## O at the asymmetric 35.4° grain boundary (1 -4 1)/(-11 -4 5) (Σ27) in fcc Cu, lowest arrangement found, 9.83 solute atoms per nm²
RPBE results
remark: not checked against measurements; the solute changed the boundary's structure; a lower structure may exist
segregation energy from its most stable site in bulk Cu, mean per solute atom (negative if bound): -1.14 eV